First-principles data

When La8CoPd7As8 [P-6m2] (nonmagnetic calculation) is calculated with r²SCAN, the calculated band gap Eg is 0.00 eV.

We ran r²SCAN on Ag2AlO(BO3) [P21/c] and found that its calculated direct gap Eg^dir is 1.64 eV.